Formula  System  Theory  Remark  ¹⁷O QCC (C_Q) [MHz]  η$_{Q}$
a-InGaZnO (In:Ga:Zn = 2:1:2)  O atom (bonded to 3 In and 1 Zn; 3.60 Å from the defect) at interstitial H (charge -1; as H on metal; nearest metals Zn at 1.7 Å, Zn at 1.7 Å, In at 3.2 Å, In at 3.2 Å and Zn at 3.5 Å)  DFT-r2SCAN  such values missed their lab check; a learned potential made the glass; usually not the lowest form at this charge  -2.60  0.23